ZnSnBr6 (R-3); GGA-PBEsol; elastic modulus C33: 59.90 GPa; elastic modulus C44: 16.87 GPa; Poisson's ratio from the Hill-averaged bulk and shear moduli: 0.264; v_L (polycrystal): 2.960 km/s; S-wave velocity of the polycrystalline material: 1.677 km/s; θ_D from the mean sound velocity: 184.3 K
ZnCu2AgSc4 (R-3m); HSE; elastic modulus C33: 158.7 GPa; elastic modulus C44: 39.40 GPa; Poisson's ratio from the Hill-averaged bulk and shear moduli: 0.281; v_L (polycrystal): 5.145 km/s; S-wave velocity of the polycrystalline material: 2.840 km/s; θ_D from the mean sound velocity: 356.1 K
Nb3W2 (I4/mmm); GGA-PBEsol; elastic modulus C33: 365.2 GPa; elastic modulus C44: 55.77 GPa; Poisson's ratio from the Hill-averaged bulk and shear moduli: 0.361; v_L (polycrystal): 5.044 km/s; S-wave velocity of the polycrystalline material: 2.350 km/s; θ_D from the mean sound velocity: 308.4 K
AgGaBa2O4 (P4/mmm), lattice parameters set to Ba2ScAgO4 values; r²SCAN; elastic modulus C33: 127.3 GPa; elastic modulus C44: 22.54 GPa; Poisson's ratio from the Hill-averaged bulk and shear moduli: 0.285; v_L (polycrystal): 4.234 km/s; S-wave velocity of the polycrystalline material: 2.321 km/s; θ_D from the mean sound velocity: 294.4 K
BaBi2O6 (P-31m); GGA-PBEsol; elastic modulus C33: 79.57 GPa; elastic modulus C44: 29.35 GPa; Poisson's ratio from the Hill-averaged bulk and shear moduli: 0.319; v_L (polycrystal): 4.084 km/s; S-wave velocity of the polycrystalline material: 2.105 km/s; θ_D from the mean sound velocity: 271.2 K
silver aluminate (P63/mmc); GGA-PBEsol; elastic modulus C33: 499.0 GPa; elastic modulus C44: 20.10 GPa; Poisson's ratio from the Hill-averaged bulk and shear moduli: 0.333
AlAuV4C2 (P-6m2); GGA-PBEsol; elastic modulus C33: 347.8 GPa; elastic modulus C44: 115.0 GPa; Poisson's ratio from the Hill-averaged bulk and shear moduli: 0.248; v_L (polycrystal): 6.782 km/s; S-wave velocity of the polycrystalline material: 3.927 km/s; θ_D from the mean sound velocity: 568.2 K
SrAgSn (P-62m); GGA-PBEsol; elastic modulus C33: 82.43 GPa; elastic modulus C44: 33.35 GPa; Poisson's ratio from the Hill-averaged bulk and shear moduli: 0.264; v_L (polycrystal): 3.570 km/s; S-wave velocity of the polycrystalline material: 2.021 km/s; θ_D from the mean sound velocity: 226.3 K